First-principles data

Task: estimate the GGA-PBEsol result for VRbBr6 (C2/m) (on the lattice of CsVBr6).
Answer: lowest zone-centre optic mode frequency (negative when imaginary) 21.17 cm⁻¹